Simulation summary

| crystal | system | theory | remark | electric quadrupole interaction constant C_Q(⁶⁷Zn) [MHz] |
|---|---|---|---|---|
| low-density amorphous InGaZnO4 (4.75 g/cm³) | Zn atom (bonded to 4 O; 3.07 Å from the defect) at an O vacancy holding two H (charge 0; as two H on metals; the missing O was bonded to 1 In, 1 Ga and 1 Zn; nearest metals Ga at 2.0 Å, Zn at 2.2 Å, In at 2.2 Å, Ga at 3.0 Å and Zn at 3.7 Å) | HSE06 on r2SCAN geometries | such values missed their lab check; a learned potential made the glass | 28.7 |